1. C out-diffusion at the Ru(101̄1) surface, carbon at 1.5 atoms per nm², moving from its lowest energy minimum at depths of 2.15 to 4.3 Å to its lowest at depths up to 2.15 Å: RPBE + harmonic transition-state theory on rescaled rev-vdW-DF2 geometries and vibrations (remark: the same calculation in rev-vdW-DF2 missed its lab check) log₁₀(k/s⁻¹) at 200 °C -3.3, log₁₀(k/s⁻¹) at 300 °C -0.5, log₁₀(k/s⁻¹) at 400 °C 1.5